1. Al(C2H5)2Cl adsorbed on the (10-11) facet of Ni2Al3 with Al as the terminating layer: rev-vdW-DF2 change in zero-point vibrational energy (ZPVE) upon adsorption -0.02 eV, total net Bader charge summed over the adsorbate atoms -0.41 e, work function change upon adsorption at one adsorbate per 1.21 nm² 0.28 eV, upper end of the adsorbate's harmonic vibrational spectrum 2974 cm⁻¹
2. wurtzite GaN in P63mc, hexagonal, complex of B replacing Ga and Zn replacing Ga, charge 0, spin 1/2, about C1 symmetry, nucleus: Ga with 4 N at 1.92 to 1.94 Å, 1.94 Å from the atom with the most spin: PBEsol on HSE06 geometries (remark: the isotropic part lacks core polarization) gallium-69 contact hyperfine constant -74.9 MHz, axial hyperfine coupling constant b of ⁶⁹Ga (with A∥ = a + 2b) 3.06 MHz
3. CO adsorbed on the clean Ni(100) surface, coverage 1.04 per nm², intact: RPBE (remark: the same calculation in r2SCAN+rVV10 missed its lab check) adsorption energy E_ads (negative = exothermic) -1.50 eV
4. vitreous HfAl2O5, reaction Al-O + H2 → Al-H + H-O of one molecule with one Al-O bond, mean over 3 typical bonds: r2SCAN on r2SCAN+rVV10 geometries (remark: barely checked against measurements; a learned potential made the glass; probably about 0.2 eV too low, to judge by coupled cluster on molecules; the search is unsure in glasses with a metal; many such bonds gave no path; at some sites the attacked bond doesn't fully break) E(TS) − E(free molecule) − E(empty glass) 2.73 eV
5. zincblende SiC, C vacancy, net spin 1 μB at charge +1 and 0 μB at charge 0: HISS (remark: a lower electronic state was found; such values missed their lab check) lattice relaxation energy in charge state +1, starting from the relaxed structure of charge state 0 0.81 eV, Huang–Rhys factor in charge state +1, starting from the geometry of charge state 0 19, ħΩ (charge +1, +1/0 configuration coordinate) 39 meV, lattice relaxation energy in charge state 0, starting from the relaxed structure of charge state +1 0.71 eV, Huang–Rhys factor in charge state 0, starting from the geometry of charge state +1 16, ħΩ (charge 0, +1/0 configuration coordinate) 41 meV
6. gaseous RuOI2, name: diiodooxoruthenium: G0W0@ωB97X-D3(BJ)//ωB97X-D3(BJ) (remark: not checked against measurements; a ground state's spin is unsure) BE of occupied level 7 (levels counted from the highest, degeneracies grouped) 11.4 eV, BE of occupied level 8 (levels counted from the highest, degeneracies grouped) 12.1 eV, BE of occupied level 9 (levels counted from the highest, degeneracies grouped) 15.5 eV, BE of occupied level 10 (levels counted from the highest, degeneracies grouped) 16.0 eV, BE of occupied level 11 (levels counted from the highest, degeneracies grouped) 21.2 eV, BE of occupied level 12 (levels counted from the highest, degeneracies grouped) 30.2 eV
7. amorphous oxide of Ga and Zn in the atomic ratio 5:1, O atom (neighbours Ga at 1.86 Å (which has 4 O), Ga at 1.90 Å (5 O), Ga at 2.13 Å (5 O), Zn at 2.15 Å (3 O); 3.45 Å from the defect) at an O vacancy (charge 0; the missing O was bonded to 2 Ga and 1 Zn; nearest metals Zn at 1.6 Å, Ga at 1.7 Å, Ga at 1.7 Å, Ga at 3.2 Å and Ga at 3.7 Å): HSE06 on r2SCAN geometries (remark: such values missed their lab check; a learned potential made the glass) oxygen-17 quadrupolar coupling C_Q -1.99 MHz, quadrupole asymmetry parameter η 0.57
8. O-substituted Ge (Fd-3m, dopant site fraction 3.12%, dopant density 1.4×10²¹ cm⁻³), periodic array of neutral dopants, at the undoped r2SCAN lattice, site symmetry mm2, no spin-orbit coupling, conduction band edge taken at L: HSE06 on r2SCAN geometries (remark: not checked against measurements; the host is distorted throughout the cell; another form is close in energy, and other methods may prefer it; its carriers are neither clearly free nor bound) doping-induced shift of the lowest level of the split conduction band edge -0.488 eV, CB-edge spectral weight in the lowest split level 7 %, change in energy on doping of the second-lowest level arising from the conduction band edge splitting -0.248 eV, spectral weight of the second-lowest level of the split conduction band edge 21 %, energy shift upon doping of the third-lowest level of the split conduction band minimum 0.135 eV, spectral weight of the third-lowest level into which the conduction band edge splits 24 %
9. amorphous oxide with a metal composition of In:Ga:Zn = 2:1:3, O atom (bonded to 2 In and 2 Zn at 1.96 to 2.27 Å), defect-free, quenched sample 5: r²SCAN (remark: such values missed their lab check; a learned potential made the glass) oxygen-17 quadrupolar coupling C_Q 3.29 MHz, quadrupole asymmetry parameter η 0.46
10. Si0.5Ge0.5(100), with OH on each dimer's Si and H on its Ge, on alternate sides of the row, band of the bend of OH bonded to Si (mixed with the Si-O stretch of OH bonded to Si; 2 modes per cell) at the reacting site after the step O-H* + HfCl4 → O-HfCl3* + HCl, 1.2 nm² cell: r2SCAN+rVV10 (remark: one random arrangement of the alloy; the product may have lower forms) fraction of the band's vibrational character from the assigned motion 44 %
11. amorphous-phase Ga2O3, nearest metal to an H on metal at an O vacancy holding two H (charge +2): r2SCAN ΔSCF (remark: not checked against measurements; a learned potential made the glass; without the cell's charged background, about 0.2 eV higher per unit of positive charge) site-averaged Ga 2p CLS (8 Ga sites, site BE minus mean Ga BE in the defect-free film) 0.33 eV, Ga 2p XPS binding-energy shift from the element's average in the defect-free film (lowest of 8 sites occupied by Ga) -0.34 eV, Ga 2p core-level shift (CLS) from the mean Ga 2p BE of the defect-free film, maximum across the 8 sites that are Ga 0.61 eV, mean Ga 2p binding-energy shift of the 4 sites coordinated by 3 O and 1 H, referenced to the mean for Ga in the defect-free film 0.16 eV, mean Ga 2p binding-energy shift of the 4 sites coordinated by 4 O and 1 H, referenced to the mean for Ga in the defect-free film 0.49 eV
12. α-cristobalite SiO2(101) with 4.9 single silanols per nm², Sb atom (in C2H6OSSb; bonded to O and S, and to O of the surface) of the adsorbed product of the step O-Sb(OEt)2* + H2S → O-Sb(OEt)(SH)* + EtOH (earlier: Sb(OEt)3 binds at O-H and loses OEt as EtOH), coverage 0.61 per nm²: HSE06 ΔSCF on r2SCAN+rVV10 geometries (remark: not checked against measurements; the product may have lower forms; less sure, as electrons probably drifted into a level that the hole pulls down) core-level Sb 3d5/2 binding-energy shift (relative to Sb bonded to 3 O in gaseous Sb(OEt)3) 0.31 eV
13. t-Hf0.5Zr0.5O2 (110) slab in vacuum (P42/nmc, 7 cation layers), indexed on a 3.6 × 3.6 × 5.2 Å cell, Hf and Zr in alternate planes, bare: PBEsol on r2SCAN+rVV10 geometries (remark: not checked against measurements; the film left that phase as it relaxed, and what it became depends on the search) absolute electrostatic potential energy difference between the vacuum regions on either side of the slab 0.05 eV
14. GaSb in F-43m, cubic, under a constant hydrostatic tension of 2 GPa, in shear on (111) along [11-2], other stresses relaxed, stress and strain counted from the hydrostatic state: r²SCAN true shear stress τ at γ = 1.4% 0.38 GPa, true shear stress τ at γ = 3.5% 0.92 GPa, true shear stress τ at γ = 7% 1.74 GPa, true shear stress τ at γ = 10.5% 2.44 GPa, true shear stress τ at γ = 14% 3.03 GPa, true shear stress τ at γ = 17.5% 3.51 GPa
15. zinc-blende AlAs in F-43m, Ni on Al's site, in its lowest form at each charge: HSE (remark: not checked against measurements) shift of the defect formation energy on -1.5% hydrostatic volume change, q = -2, Fermi level pinned at the valence band maximum -13 meV, shift of the defect formation energy on +1.5% hydrostatic volume change, q = -2, Fermi level pinned at the valence band maximum 8 meV, ΔEf at -2% biaxial strain in the (001) plane, lowest-energy defect orientation, q = -2, EF = E_VBM -183 meV, ΔEf at +2% biaxial strain in the (001) plane, lowest-energy defect orientation, q = -2, EF = E_VBM -278 meV, formation enthalpy change of the defect in charge state -2 with uniaxial loading along [110] to -1% strain, preferred orientation, Fermi energy at the valence-band edge -138 meV, formation enthalpy change of the defect in charge state -2 with uniaxial loading along [110] to +1% strain, preferred orientation, Fermi energy at the valence-band edge -68 meV
16. one additional B atom incorporated in an amorphous W2N matrix, in one cell, at the most stable site, with nearby atoms W 2.23, W 2.23, W 2.24, W 2.25, W 2.29, W 2.36, W 2.53 Å away: r²SCAN (remark: a learned potential made the glass) Bader atomic charge q(B) -1.17 e, approximate partial atomic volume of boron 5.5 Å3, displacement of the most displaced host atom (W) 0.30 Å
17. wurtzite AlN in P63mc, Ca on Al's site next to Li on Al's site, in its lowest form at each charge: HSE (remark: the pair may not be bound; not checked against measurements) shift of the defect formation energy on -1.5% hydrostatic volume change, q = -3, Fermi level pinned at the valence band maximum 314 meV, shift of the defect formation energy on +1.5% hydrostatic volume change, q = -3, Fermi level pinned at the valence band maximum -322 meV, change in defect formation energy at -2% biaxial strain in the (001) plane for charge state -3, with the Fermi level at the VBM 1329 meV, change in defect formation energy at +2% biaxial strain in the (001) plane for charge state -3, with the Fermi level at the VBM -1497 meV, formation enthalpy change of the defect in charge state -3 with uniaxial loading along [100] to -1% strain, preferred orientation, Fermi energy at the valence-band edge 255 meV, formation enthalpy change of the defect in charge state -3 with uniaxial loading along [100] to +1% strain, preferred orientation, Fermi energy at the valence-band edge -271 meV
18. aqueous Sn(OH)F2-OSn(OH)3 + H2O2 reaction (Sn–O cleaved, etchant O–O bond preserved, SnO2 cluster model), 3 further explicit waters, etchant at 1 mol/L, a path on which the metal first binds the new group: ωB97M-V/SMD//B3LYP-D4 (remark: this method missed its lab check; includes the metal's uptake of water; the metal may hold too few waters; forms with a further bridge, which can be much lower, were left out) G_rel of the reactant complex (RC) at 25 °C, with the infinitely separated reactants set to zero -121.4 kJ mol⁻¹, Gibbs free energy of the first transition state (Sn-O bond formation) relative to the separated reactants at 25 °C -93.5 kJ mol⁻¹, G_rel of the intermediate after coordination of a new non-water ligand to the metal and before bond cleavage (25 °C, reference: separated reactants) -132.6 kJ mol⁻¹, Gibbs free energy change from the separated reactants to the product complex at 25 °C -99.0 kJ mol⁻¹
19. aqueous conversion of [Hf(C5H7NO4)(OH)2(H2O)2] (distorted pentagonal bipyramidal, singlet, ligand bound by 1 amine N and 2 carboxyl O) to [Hf(C5H7NO4)(OH)2(H2O)] (octahedral, singlet, ligand bound by 1 amine N and 2 carboxyl O), balanced by liquid water; ligand, in any protonation state: L-glutamate: LC-ωPBE-D3(BJ)/SMD//B3LYP-D4 with no outer waters (remark: not checked against measurements) change in standard Gibbs free energy at 25 °C -9.5 kJ mol⁻¹
20. monoclinic ZrO2 in P21/c, Mo on Zr's site, charge +1, spin 1/2, about C1 symmetry, nucleus: Zr with 7 O at 2.03 to 2.28 Å, 3.32 Å from the atom with the most spin: DD-PBE0 on HSE06 geometries (remark: not checked against measurements) e²qQ/h (⁹¹Zr) -25.5 MHz
21. amorphous oxide of In and Zn in the atomic ratio 2:1, In atom (neighbours O at 2.07, 2.11, 2.21 and 2.24 Å; H at 1.75 Å; nearest metal Zn at 3.25 Å; 1.75 Å from the defect) at an O vacancy holding two H (charge 0; as two H on metals; the missing O was bonded to 4 In; nearest metals In at 2.1 Å, In at 2.3 Å, In at 2.4 Å, In at 2.8 Å and Zn at 3.7 Å): HSE06 ΔSCF on r2SCAN geometries (remark: not checked against measurements; a learned potential made the glass) In 3d core-level binding energy shift relative to the In average in the defect-free film 0.00 eV
22. oxygen vacancy in amorphous In–Ga–Zn–O (In:Ga:Zn = 3:1:2), 168-atom sample no. 6: DD-PBE0 + transition-state theory with r2SCAN prefactors (remark: a learned potential made the glass; not checked against measurements; corrected for the glass's own relaxation; a lower path may be missing) log10 of the Arrhenius prefactor of the diffusivity in cm²/s for charge +2 between 100 and 400 °C -0.5
23. rocksalt BaO with 2 Ba replaced by Mg in a supercell of 16 formula units, one quasi-random cell, stress-free, space group Cm, pseudocubic axes a ≤ b ≤ c: DFT-LDA (remark: the same calculation in PBEsol on the r2SCAN+rVV10 structure missed its lab check) high-frequency dielectric constant along a 4.24, relative permittivity at optical frequencies for E ∥ b 4.24, high-frequency dielectric constant along c 4.26
24. S adatom on Ru(10-10): GGA-PBEsol (remark: not checked against measurements) adsorption energy relative to the free atom (negative = bound) -6.507 eV
25. gaseous GeBr2, name: dibromogermylene: G0W0@ωB97X-D3(BJ)//ωB97X-D3(BJ) (remark: not checked against measurements) BE of occupied level 8 (levels counted from the highest, degeneracies grouped) 23.9 eV, BE of occupied level 9 (levels counted from the highest, degeneracies grouped) 24.5 eV
26. the gas-phase ligand exchange HfH2Cl2 + AlH3 → HfH3Cl + AlH2Cl: collision-limit rate theory on PW6B95-D3(BJ)//ωB97X-D3(BJ) (remark: not checked against measurements; no saddle was found, and the real rate may be far lower; the pair may be trapped as a complex) upper bound on log10(k∞/cm³ molecule⁻¹ s⁻¹) at 100 °C -17.0, upper bound on log10(k∞/cm³ molecule⁻¹ s⁻¹) at 200 °C -15.2, upper bound on log10(k∞/cm³ molecule⁻¹ s⁻¹) at 300 °C -14.0, upper bound on log10(k∞/cm³ molecule⁻¹ s⁻¹) at 400 °C -13.2
27. amorphous oxide with a metal composition of In:Ga:Zn = 2:1:1, O atom (bonded to 3 In and 1 Zn; 3.94 Å from the defect) at interstitial H (charge +1; as a hydroxyl; nearest metals Zn at 2.5 Å, In at 2.6 Å, Zn at 2.7 Å, Ga at 2.9 Å and Zn at 2.9 Å): r²SCAN (remark: not checked against measurements; a learned potential made the glass; includes a lasting rearrangement of the glass; without the cell's charged background, about 0.2 eV higher per unit of positive charge; with the core hole its sign may differ) initial-state O 1s core-level binding energy shift relative to the O average in the defect-free film -0.23 eV, initial-state oxygen 1s core-electron binding energy minus that of the same atom without the defect 0.10 eV
28. aqueous cleavage of the Si-Si bond of SiH(OSiH3)2-SiH3 (a cluster model of silicon's native oxide) by water (helped by H3PO4), 3 further explicit waters, etchant at 1 mol/L, associative path: r2SCAN-D4/SMD//B3LYP-D4 (remark: this method missed its lab check) effective activation Gibbs energy at 25 °C (maximum rise above the lowest preceding minimum, reactants included) 105.2 kJ mol⁻¹, log10 of the Eyring rate constant per bond (s⁻¹) at 25 °C and 1 M etchant -5.6
29. sapphire (Al2O3), Ta replacing Al, charge +1, spin 1/2, about C1 symmetry, nucleus: Ta with 6 O at 1.91 to 2.09 Å, part of the defect and with the most spin: PBEsol on HSE06 geometries net unpaired spin inside the atomic Voronoi polyhedron 0.681 electrons
30. first transition state in the aqueous cleavage of the Si-H bond of Si(OSiH3)2(SiH3)-H (a cluster model of silicon's native oxide) by OH⁻ with N(CH3)4⁺, 3 further explicit waters, etchant at 1 mol/L, its parts already together, associative path; at this point: Si-O forms and H transfer: ωB97M-V/SMD//B3LYP-D4 Si-H WBO (bond to leaving group) 0.87, IAO-derived charge of the silicon center 1.20 e, leaving H atom charge (IAO) -0.19 e, WBI(Si–O, forming) 0.10
31. amorphous InGaZnO4 with 6.9 OH per nm², band of the symmetric C-H stretch of CH3 bonded to Si (the lower in wavenumber of 2 such; one mode per cell) at the reacting site after the step O-H* + O-SiMe2(NMe2)* → (O)2SiMe2* + HNMe2 (earlier: SiMe2(NMe2)2 binds at O-H and loses NMe2 as HNMe2), 1.2 nm² cell: r2SCAN+rVV10 (remark: one small patch, and a learned potential made the glass; the product may have lower forms) average length of the stretching bonds 1.098 Å, Cartesian spring constant between the bonded atoms along the internuclear axis 29.3 eV/Å²
32. bare TiN(100), one impact of a neutral 25 eV Cl atom, incident along the normal, on a line that passes 1.08 Å from N at the top and 1.12 Å from Ti 0.2 Å below the top, slab at 0 K, depths below the host's highest atom, negative above it: r2SCAN molecular dynamics (remark: the total energy wasn't well conserved; one trajectory, not a mean) slab kinetic energy at 224.3 fs 7.36 eV, slab kinetic energy at 350.3 fs 7.07 eV